DFT results

Task: estimate the r2SCAN+rVV10 result for LaMg2AsS5 (space group P-1).
Answer: density 3.76 g/cm³, energy above competing phases 48 meV/atom and cohesive energy 4.40 eV/atom

Task: estimate the r²SCAN result for Y2FeNi9 (space group Immm, No. 71).
Answer: volume 13.4 Å³/atom

Task: estimate the PBEsol+DMFT at 600 K with a fixed double counting, paramagnetic result for VH2 (space group I4/mmm, No. 139).
Answer: paramagnet's gap by DMFT 0.0 eV, mass enhancement by DMFT 1.59, electronic heat capacity coefficient γ by DMFT, per formula unit 6.2 mJ/(mol K²), largest instantaneous local moment along one axis by DMFT 1.97 μB and paramagnet's largest lasting local moment along one axis by DMFT 0.50 μB

Task: estimate the r²SCAN result for MgNiAl5 (space group Cmc21, No. 36).
Answer: net moment 0.00 μB/atom

Q: What does r²SCAN give for GaZrO4 (space group P-1, No. 2)?
A: The largest atomic moment is 0.50 μB, the magnetisation is 0.00 T and the lead of parallel spins over the best other order is -53 meV per magnetic atom.

Task: estimate the r2SCAN+rVV10 result for AgSiTe2 (space group P4/nmm).
Answer: energy of formation 0.08 eV/atom

Task: estimate the r²SCAN result for Cr4Si3 (space group Pna21, No. 33).
Answer: volume 12.2 Å³/atom

Q: What does r2SCAN, by a search for non-collinear orders give for Mn2Pd (space group Cmcm, No. 63)?
A: The net moment with spins free to turn is 0.00 μB per formula unit.

Task: estimate the r2SCAN+rVV10 result for Ge3MoN4 (space group P-1).
Answer: density 5.67 g/cm³, energy above competing phases 27 meV/atom, cohesive energy 4.96 eV/atom and states at Fermi level 0.04 per eV per atom

Task: estimate the r²SCAN result for WMo2N (space group Pmma, No. 51).
Answer: density 12.47 g/cm³, energy above competing phases 68 meV/atom, cohesive energy 6.21 eV/atom and states at Fermi level 0.57 per eV per atom

Q: What does r²SCAN give for Cr3CP (space group Cmcm, No. 63)?
A: The largest atomic moment is 2.25 μB, the magnetisation is 0.00 T, the size of the spin polarisation at Fermi level is 0.00 % and the lead of parallel spins over the best other order is -85 meV per magnetic atom.

Task: estimate the r2SCAN+rVV10 result for Sn2VO3(BO3) (space group P-1, No. 2).
Answer: volume 11.8 Å³/atom